Simulation summary

Within HSE06 hybrid DFT, bromine replacing fluorine in rhombohedral YOF (with the pure elements as reservoirs) (remark: not checked against measurements) is found to have an energy of defect formation with the Fermi level at the gap centre of 5.91 eV, an energetically most favorable charge state, Fermi level halfway between VBM and CBM of 0.00 e, a formation energy at the VBM for charge state +2 of 3.78 eV and a formation energy at the VBM for charge state 0 of 5.91 eV.